DFT results

PBEsol on HSE06 geometries gives an interstitial Li atom adjacent to Fe at the Ga position in GaN (charge 0, spin 2, about Cs symmetry, nucleus: Fe with 4 N at 1.97 to 2.15 Å and 1 Li at 2.33 Å, part of the defect and with the most spin) (remark: transition-metal guests' couplings missed their lab check; the orbital term is left out, and may be large) an isotropic ⁵⁷Fe hyperfine coupling constant A_iso of -8.40 MHz and an iron-57 axial hyperfine constant (A∥ − A_iso)/2 of 5.08 MHz.

DD-PBE0 on HSE06 geometries predicts that S at the O position adjacent to Fe at the Ga position in monoclinic Ga2O3 (charge +2, spin 5/2, on the O site with 3 Ga at a mean 1.91 Å and the Ga site with 6 O at a mean 2.00 Å, about C1 symmetry, nucleus: Fe with 5 O at 1.94 to 2.10 Å and 1 S at 2.63 Å, part of the defect and with the most spin) (remark: transition-metal guests' couplings missed their lab check; the orbital term is left out, and may be large) has an isotropic ⁵⁷Fe hyperfine coupling constant A_iso of -19.9 MHz and an iron-57 axial hyperfine constant (A∥ − A_iso)/2 of -0.14 MHz.